crystal, system, theory, remark, "reaction energy per molecule (from the uncoated surface and the gas, negative if favourable) [eV]"
clean Ir(111) single-crystal surface, "ordered monolayer of the amine C8H19N (R-NH2 → RNH2*, R = octyl), 3.93 molecules per nm², 1 per cell", BEEF-vdW on rev-vdW-DF2 geometries, not checked against measurements; a thicker slab probably binds a little more strongly, -1.19